Simulation summary

trigonal ZrPI (P3m1) / PET-OMat-S+D3(BJ) (machine-learned potential) / ΔEf: -0.9 eV atom⁻¹
monoclinic Co₂CuAl (C2/c) / GGA-PBEsol / ΔEf: -0.1 eV atom⁻¹
monoclinic Ga₆As₂Sb₃P (Cm) / GGA-PBEsol / ΔEf: -0.2 eV atom⁻¹
orthorhombic Na₉Sb₂P (Immm) / PET-MAD-S 1.6 (machine-learned potential) / ΔEf: -0.5 eV atom⁻¹
monoclinic PdTa₂S₅Se (Cm), 2D slab, 1 monolayer / PBE+D3(BJ) / ΔEf: -0.8 eV atom⁻¹
triclinic TaNbSb₂O₁₀ (P1) / GGA-PBE / ΔEf: -2.0 eV atom⁻¹
monoclinic TaWSe₄ (C2/m) / r2SCAN+D3(BJ)-ATM (remark: doubtful: it includes the strain energy of another functional's geometry) / ΔEf: -0.8 eV atom⁻¹
Hg4SeTe2S (Pm) / DFT-LDA (remark: doubtful: it includes the strain energy of another functional's geometry) / ΔEf: -0.2 eV atom⁻¹
orthorhombic ZrVZn (Imma) / r2SCAN meta-GGA (remark: doubtful: it includes the strain energy of another functional's geometry) / ΔEf: -0.1 eV atom⁻¹
monoclinic BiSb₃S₆ (Cm) / PET-OMAD-S+D3(BJ) (machine-learned potential) (remark: doubtful: it relaxed to a cell whose proportions differ from the given one's by over 8%) / ΔEf: -0.4 eV atom⁻¹
rhombohedral Sn₃Se₅S (R3), 2D slab, 1 monolayer / PET-OMAD-S+D3(BJ) (machine-learned potential) / ΔEf: -0.3 eV atom⁻¹
rhombohedral InAlO₃ (R3c) / DFT-LDA / ΔEf: -2.6 eV atom⁻¹